First-principles data

CeMgI₆ (space group P3̄1m, trigonal); r2SCAN+rVV10 shifted to the HSE06 gap; n_o(589 nm): 2.66; n_c(589 nm): 2.38
HgNpSnCl₆ (space group P312, trigonal); r2SCAN+rVV10 shifted to the HSE06 gap; n_o(589 nm): 1.91; n_c(589 nm): 1.72
Sr₃Al₂As₄ (space group C2/c, monoclinic); r2SCAN+rVV10 shifted to the HSE06 gap; principal refractive index at 589 nm (axis inclined 41° to c): 3.14; index of refraction at 589 nm along a principal axis tilted 41° from a: 3.28; refractive index n_b at 589 nm: 3.37
KSrMnCl6 (space group C2/c); r2SCAN+U+rVV10 shifted to the HSE06 gap; index of refraction at 589 nm along a principal axis tilted 38° from a: 1.65; principal refractive index at 589 nm (axis inclined 41° to c): 1.86; refractive index n_b at 589 nm: 1.89
Cu5ScS4 (space group Immm); r2SCAN shifted to the HSE06 gap; refractive index n along [100] at λ = 589 nm: 3.28; refractive index n_b at 589 nm: 3.70; n_c(589 nm): 3.53
PbBeSiO₄ (space group Cm, monoclinic); r2SCAN shifted to the HSE06 gap; index of refraction at 589 nm along a principal axis tilted 7° from a: 1.89; refractive index n for 589 nm light polarised almost normal to the a–b plane: 1.92; refractive index n_b at 589 nm: 1.93
Rb₂CmTe₃O₁₂ (space group C2/m, monoclinic); r2SCAN shifted to the HSE06 gap; refractive index n_b at 589 nm: 1.91; index of refraction for 589 nm light polarized perpendicular to the bc-plane: 2.01; n_c(589 nm): 2.24
PbZrGeO₅ (space group C2/c, monoclinic); r2SCAN shifted to the HSE06 gap; refractive index n along [100] at λ = 589 nm: 2.07; refractive index n for 589 nm light polarised normal to (001): 2.10; refractive index n_b at 589 nm: 2.11